Computed values

With DFT-r2SCAN, we obtain for a substitutional carbon impurity at the selenium site in cubic zinc selenide (charge -2) an on-site IFC of C (isotropic) of 16.6 eV/Å².